Ba3SrCa4Sn2Si2 (Pm), 1/1 superlattice by r2SCAN meta-GGA -> electron band mass 0.26 m_0
Cs2LaScCd2S6 (Amm2), 2/2 superlattice by r2SCAN meta-GGA (remark: doubtful) -> electron band mass 3.57 m_0